First-principles data

p-OSG (SiCOH) with 2 CH3 per 3 Si (cell composition Si₂₇C₁₈O₄₅H₅₄), reaction Si-CH3 + H2S → Si-SH + CH4 of one molecule with one Si-CH3 bond, at one 1.84 Å bond picked for a low product, with the attacked Si bonded to 3 O and 1 C, and the leaving C to 3 H and 1 Si at angles of 109°, 111° and 113° to the bond, before the molecule comes / r²SCAN+rVV10 (remark: the glass is a bond-switching model) / Bader charge of the attacked Si: 3.15 e / Bader charge of the leaving C: -0.76 e
hydrogenated amorphous silicon carbide (SiC:H) with 42% H (modelled as Si40C44H60), reaction Si-H + H2S → Si-SH + H2 of one molecule with one Si-H bond, at one 1.48 Å bond picked as typical, with the attacked Si bonded to 1 H, 1 C and 2 Si, and the leaving H to 1 Si, in the product / r²SCAN+rVV10 (remark: the glass is a bond-switching model) / Bader charge of the attacked Si: 0.97 e / Bader charge of the molecule's S: -0.67 e
H₁₂Si₁₀₈ model of a-Si:H with 10% H, reaction Si-H + CH3OH → Si-OCH3 + H2 of one molecule with one Si-H bond, at one 1.49 Å bond picked for a low product, with the attacked Si bonded to 1 H and 3 Si, and the leaving H to 1 Si, at the transition state / r²SCAN+rVV10 (remark: a learned potential made the glass) / Bader charge of the attacked Si: 0.97 e / Bader charge of the leaving H: -0.53 e / Bader charge of the molecule's O: -1.30 e / Bader charge of the transferred H: 0.48 e
silicon-rich hydrogenated amorphous silicon nitride (SiN:H) with 13% H (modelled as Si52N56H16), reaction Si-H + HCl → Si-Cl + H2 of one molecule with one Si-H bond, at one 1.49 Å bond picked as typical, with the attacked Si bonded to 1 H, 1 N and 2 Si, and the leaving H to 1 Si, with the molecule beside it, before it reacts / r²SCAN+rVV10 (remark: the glass is a bond-switching model) / Bader charge of the attacked Si: 1.50 e / Bader charge of the leaving H: -0.65 e / Bader charge of the molecule's Cl: -0.39 e / Bader charge of the transferred H: 0.36 e
Si₄₀O₄₀N₁₈C₁₀H₁₄ model of amorphous SiOCN with 11 at.% hydrogen, reaction Si-O + CH3OH → Si-OCH3 + H-O of one molecule with one Si-O bond, at one 1.63 Å bond picked for a low transition state, with the attacked Si bonded to 4 O, and the leaving O to 2 Si at an angle of 144° to the bond, with the molecule beside it, before it reacts / r²SCAN+rVV10 (remark: the glass is a bond-switching model) / Bader charge of the attacked Si: 3.26 e / Bader charge of the leaving O: -1.63 e / Bader charge of the molecule's O: -1.18 e / Bader charge of the transferred H: 0.62 e
amorphous silicon oxycarbide with 9% C and no H (modelled as Si42C10O64), reaction Si-C + H2S → Si-SH + H-C of one molecule with one Si-C bond, at one 1.88 Å bond picked as typical, with the attacked Si bonded to 2 O and 2 C, and the leaving C to 4 Si at angles of 87°, 109° and 139° to the bond, at the transition state / r²SCAN+rVV10 (remark: the glass is a bond-switching model) / Bader charge of the attacked Si: 2.90 e / Bader charge of the leaving C: -2.47 e / Bader charge of the molecule's S: -0.43 e / Bader charge of the transferred H: 0.22 e
vitreous Si₄O₅N₂, reaction Si-O + HCl → Si-Cl + H-O of one molecule with one Si-O bond, at one 1.63 Å bond picked for a low transition state, with the attacked Si bonded to 3 O and 1 N, and the leaving O to 2 Si at an angle of 131° to the bond, with the molecule beside it, before it reacts / r²SCAN+rVV10 (remark: a learned potential made the glass) / Bader charge of the attacked Si: 3.22 e / Bader charge of the leaving O: -1.64 e / Bader charge of the molecule's Cl: -0.38 e / Bader charge of the transferred H: 0.37 e
amorphous SiO₂ with one OH group per six Si atoms (Si₃₆O₇₅H₆ model), reaction Si-O + HBr → Si-Br + H-O of one molecule with one Si-O bond, at one 1.61 Å bond picked as typical, with the attacked Si bonded to 4 O, and the leaving O to 2 Si at an angle of 170° to the bond, with the molecule beside it, before it reacts / r²SCAN+rVV10 (remark: the glass is a bond-switching model) / Bader charge of the attacked Si: 3.27 e / Bader charge of the leaving O: -1.64 e / Bader charge of the molecule's Br: -0.11 e / Bader charge of the transferred H: 0.15 e